Computed values

When a neutral Nb vacancy in YNbO4 [P2/c] (24-atom cell, from the pure elements) is calculated with SevenNet-l3i5 (machine-learned potential), the ΔE_f is 16.1 eV.

We ran PET-MAD-S 1.6 (machine-learned potential) on Sc3Al2N5 [C2/m] and found that its volume per atom is 10 Å³ per atom.

We ran PBE+D3(BJ) on Cl incorporated on the Se sublattice (Cl_Se) (site 3 of 4) in orthorhombic W3MoSe8 [Pmm2] (1 in 16) and found that its substitution energy E_sub is 1.0 eV.

When a neutral Mo-site vacancy (V_Mo) in vacancy-ordered double perovskite Cs2MoCl6 [Fm-3m] (36-atom cell, from the pure elements) is calculated with PBEsol (remark: doubtful: it includes the strain energy of another functional's geometry), the ΔE_f is 6.6 eV.

When Bi substituting for Mo (site 1 of 2) in WMo3S8 [Imm2] (1 in 6) is calculated with rev-vdW-DF2, the substitution energy E_sub is 6.4 eV.

We ran HSEsol on orthorhombic InAl2As3(010) [Imm2] (18.7 Å film) and found that its CBM depth below vacuum is 4.1 eV.

When monoclinic Mn2Cu3 [C2/m] is calculated with PBEsol, the magnetic moment is 1.3 Bohr magnetons per atom.

When monoclinic Ti3CN2(100) [C2/m] (13.5 Å film) is calculated with LDA, the N(E) within ~0.2 eV of E_F is 0.352 states/eV per atom.

When orthorhombic RuIrPtNiAl4 [Pmmm] is calculated with PBE, the formation energy is -0.8 eV atom⁻¹.

We ran MACE-MPA-0 (machine-learned potential) on monoclinic AlGa3C2O2 [Pm] (remark: doubtful: it includes the strain energy of another functional's geometry) and found that its formation energy is -0.8 eV atom⁻¹.

When orthorhombic Ta2CN [Imm2] is calculated with PBE, the N(E) within ~0.4 eV of E_F is 0.482 states/eV per atom.

We ran PBE on monoclinic Ru2Ir [C2/m] and found that its shortest nearest-neighbor distance is 2.628 Å.

When Al substituting for Mg (site 1 of 3) in Mg3Zn5O8 [P3m1] (1 in 9) is calculated with PBEsol, the substitution energy E_sub is -0.2 eV.

When rhombohedral CoNiSi2As2(11-20) [R3m] (6.1 Å film) is calculated with PET-OMat-S (machine-learned potential), the surface energy σ is 0.8 J m⁻².

When the (111) surface of YSn3 [Pm-3m] (5.3 Å film) is calculated with LDA, the mean nearest-neighbour distance is 3.176 Å, the slab thickness between the outermost nuclei is 2.779 Å and the shortest nearest-neighbor distance is 3.154 Å.

We ran SCAN on trigonal In2AlP3 [P3m1] and found that its computed maximum gap around the Fermi energy is 1.646 eV and its computed highest occupied to lowest unoccupied eigenvalue gap is 1.646 eV.